When Ag3 C6 Li1 Na2 (R32, rhombohedral) (under uniaxial strain of +0.75% in the [112̄0] direction) is calculated with r2SCAN meta-GGA, the volume is 19.8 Å³/atom.